ZrSiO4(110) (space group I4_1/amd, No. 141), 4.7 Å film | DFT-PBEsol | E_vac − E_CBM: 3.85 eV